{"compound": "sodium copper iron sulfide (NaCuFe2S4)", "space_group": "P21/m", "method": "DFT (r2SCAN)", "largest atom-resolved magnetic moment [Bohr magnetons]": 3.29, "Js [T]": 0.00, "min(E_non-FM) − EFM [meV per magnetic atom]": -441}
{"compound": "lithium manganese gallium oxide (Li3Mn2Ga3O8)", "space_group": "Pm", "method": "r²SCAN+U", "largest atom-resolved magnetic moment [Bohr magnetons]": 3.97, "Js [T]": 0.00, "min(E_non-FM) − EFM [meV per magnetic atom]": -122}